compound  system  functional  remark  mean polar displacement of Ti along a [Å]  mean polar displacement of Ti along b [Å]  mean polar displacement of Ti along c [Å]
rutile TiO2 codoped with 1 W_Ti and 2 N_O per 8 f.u.  minimum-energy configuration among those examined, no residual stress, sp. gr. Cm, rutile parent-cell axes (a ≤ b)  DFT (LDA)  not checked against measurements; undoped rutile TiO2 comes out much too soft; includes local shifts around the defects  0.014  0.014  0.055
rutile TiO2 with 1 Gd for Ti and 1 F for O in 8 formula units  lowest arrangement found, stress-free, space group P1, the ideal rutile cell's axes a ≤ b  DFT (LDA)  not checked against measurements; undoped rutile TiO2 comes out much too soft; includes local shifts around the defects  0.002  0.000  0.008
Ruddlesden–Popper (RP) compound Sr3Ti2O7  (001) film clamped to the lattice of SrMoO3, space group Cmc21, the ideal Ruddlesden-Popper cell's axes a ≤ b  DFT (PBEsol)  not checked against measurements; functionals give different space groups  0.070  0.070  0.000
perovskite BaTiO3 with 1 Ti vacancy and 2 O vacancies in 8 formula units  lowest arrangement found, stress-free, space group Cm, pseudocubic axes a ≤ b ≤ c  DFT (LDA)  not checked against measurements; includes local shifts around the defects  0.046  0.046  0.053